Task: estimate the DFT-HSE06 result for Ir3Ge (Fm-3m).
Answer: D(E) averaged from about 0.2 eV below to about 0.2 eV above E_F 0.936 states/eV per atom and mean magnitude of the group velocity on the Fermi surface 3.447 10⁵ m/s